Simulation summary

monoclinic MoTeSe (space group C2/m, no. 12) by LDA => mh* (harmonic average over directions) 1.129 m_0
orthorhombic YScIn₂N₄ (space group Pmm2, no. 25) by LDA => mh* (harmonic average over directions) 0.673 m_0